Calculated properties

- Si<sub>4</sub>O<sub>5</sub>N<sub>2</sub>/Si(001), Si atom (bonded to 3 N at 1.73 to 1.76 Å and 1 Si at 2.38 Å; 1.5 Å from the defect's centre; 2.7 Å into the amorphous Si4O5N2 from the interface) at an O vacancy (charge 0; 1.3 Å into the amorphous Si4O5N2 from the interface) in a stack: r2SCAN ΔSCF on HSE06 geometries (remark: atoms' shifts narrowly missed their lab check; one small model of the interface; the frozen core made Si's shifts 12% too large in test molecules; includes this model's interface dipole) core-level Si 2p binding-energy shift (relative to the mean line inside the Si without the defect) 1.94 eV
- w-GaN:In with In at 33.3% of cation sites, film orientation (0001), -2% biaxial strain, Ga<sub>32</sub>In<sub>16</sub>N<sub>48</sub> simulation cell, one quasi-random structure: r2SCAN meta-GGA (remark: the same calculation in r2SCAN+rVV10 missed its lab check) optical permittivity perpendicular to c 5.96, optical permittivity along c 6.33
- gas-phase reaction Ru(PhEt)(chd) → Ru(PhEt) + chd, PhEt: ethylbenzene, chd: 1,3-cyclohexadiene: PBE0-D3(BJ) shortest Ru-C distance to the leaving ligand in the reactant 2.118 Å, longest Ru-C distance to the leaving ligand in the reactant 2.153 Å, total Wiberg-Mayer bond order to the leaving ligand 1.97, Bader charge on the leaving ligand in the reactant -0.42 e, electronic dissociation energy to unrelaxed fragments 547 kJ/mol
- the gas-phase dissociation Te(iPr)F⁺ → Te(iPr) + F⁺: ωB97M-V//ωB97X-D3(BJ) (remark: not checked against measurements; a structure keeps a stray imaginary mode) dissociation energy at 0 K 12.80 eV
- gaseous WO2(OH)2, name: dihydroxodioxotungsten: ωB97X-D3(BJ) zero-point energy 0.902 eV, lowest harmonic wavenumber 210 cm-1, highest harmonic wavenumber 3917 cm-1
- amorphous In-Zn mixed oxide with a molar In-to-Zn ratio of 1:2, Zn atom (bonded to 5 O at 1.95 to 2.30 Å), melt-quench model no. 2, without defects: r2SCAN with semicore states (remark: such values missed their lab check; a learned potential made the glass) quadrupole coupling C_Q of ⁶⁷Zn 16.0 MHz
- CO<sub>2</sub>* → CO* + O* step on an Ru(0001) surface pre-dosed with 9.8 CO per nm², slab area 1.02 × 10⁻¹⁴ cm² per cell: RPBE//rev-vdW-DF2 (remark: not checked against measurements) reaction energy (each species adsorbed separately) -0.09 eV
- α-cristobalite SiO2(101) with 4.9 single silanols per nm², band of the antisymmetric deformation of CH3 bonded to C (mixed with the antisymmetric deformation of CH3 bonded to O; 2 modes per cell) at the reacting site after the step O-H* + Si(nPr)(OMe)3 → O-Si(nPr)(OMe)2* + MeOH, 1.6 nm² cell: r2SCAN+rVV10 (remark: such values missed their lab check in r2SCAN+rVV10; the product may have lower forms) harmonic wavenumber of the band's lowest mode 1470 cm-1, harmonic wavenumber of the band's highest mode 1489 cm-1, harmonic wavenumber (as seen by a field normal to the surface) 1488 cm-1, harmonic wavenumber (as seen by a field parallel to the surface) 1476 cm-1
- elementary step CH<sub>3</sub>NH<sub>2</sub>* → CH<sub>3</sub>* + NH<sub>2</sub>* on CoSi(100) with mixed Co/Si termination: harmonic transition-state theory on RPBE//rev-vdW-DF2 (remark: only an estimate, as no saddle converged) log10 of the forward rate constant in s⁻¹ (200 °C) -6.2, log10 of the forward rate constant in s⁻¹ (300 °C) -2.9, log10 of the forward rate constant in s⁻¹ (400 °C) -0.6, log10 of the backward rate constant in s⁻¹ (300 °C, per site at unit coverages) -5.8, log10 of the reaction probability per collision from the gas (300 °C) -13.3
- a-InGaZnO (In:Ga:Zn = 10:1:1), O atom (bonded to 3 In; 3.31 Å from the defect) at an O vacancy holding two H (charge +2; as one H on metal and a hydroxyl; the missing O was bonded to 3 In; nearest metals In at 1.8 Å, In at 2.3 Å, In at 2.3 Å, In at 3.2 Å and In at 3.6 Å): HSE06 on r2SCAN geometries (remark: such values missed their lab check; a learned potential made the glass) quadrupole coupling C_Q of ¹⁷O 4.95 MHz
- SiH4 adsorbed on Si-terminated MnP-type RhSi(011) (axes b < a < c): rev-vdW-DF2 (remark: this method missed its lab check) adsorption energy (negative if bound) -0.42 eV
- gas-phase DEA pathway from CuCl(OH) to the fragment anion OH⁻ and its neutral counterpart CuCl: PBE0-D3(BJ)//ωB97X-D3(BJ) (remark: not checked against measurements; the double hybrid and the other functionals disagree) thermochemical threshold energy at 0 K 1.01 eV